First-principles data

crystal, space group, system, observed, functional, remark, result
willemite-II Si3N4, I-43d, "In substituting for Si, 1 in 12", undoped Si3N4 (amorphous): band gap = 5.0 eV (298 K), SCAN, "doubtful: the cells may be in different spin or electronic states, so their differences needn't come from the stated change", calculated widest gap near the Fermi level 4.056 eV
SrTe (strontium telluride), -, "(001) thin film, about 13 Å thick, with Ca for the outermost Sr", -, PW91, -, electron affinity 2.4 eV